PBEsol run on Zr₃TaC₄ (Cmmm) finished: E_f = -0.91 eV/atom
LDA run on TaVIr₆Al₄ (I4/mmm) finished: E_f = -0.87 eV/atom
rSCAN run on HfAuAl (F-43m) finished: E_f = -0.60 eV/atom
optB88-vdW run on ordered Mg₀.₅Zn₀.₅O (Pmmn) finished: E_f = -2.50 eV/atom
PBEsol run on Hf2RhNi (P4/mmm) finished: E_f = -0.61 eV/atom
rev-vdW-DF2 run on BaSr3H4As4 (Imm2) finished: E_f = -0.65 eV/atom
r2SCAN+SOC run on Si₁₁C (P3m1) finished: E_f = 0.18 eV/atom
r²SCAN run on ordered Sr₀.₅Ca₀.₅O (P4/mmm) finished: E_f = -3.08 eV/atom
PBEsol run on MgCdZn₄Te₆ (P3m1) finished: E_f = -0.45 eV/atom
HSE06+D3(BJ) run on C₄F₁₂P₂ (P-1) finished: E_f = -1.49 eV/atom
PBEsol run on MgPb₂Sn₂S₅ (Imm2) finished: E_f = -0.67 eV/atom
MACE-MPA-0+D3(BJ) (machine-learned potential) run on LaY₃Ag₄Te₈ (P1) finished: E_f = -0.92 eV/atom
MACE-MPA-0 (machine-learned potential) run on CdCN₂ (R-3m) finished: E_f = 1.81 eV/atom
r2SCAN+D3(BJ)-ATM run on ZnGa₂GeO₆ (P-3m1) finished: E_f = -1.77 eV/atom
PBEsol run on GaAlBNAs₂ (Cm) finished: E_f = -0.15 eV/atom
PET-MAD-S 1.6 (machine-learned potential) run on Ga6BAs7 (R3m) finished: E_f = -0.31 eV/atom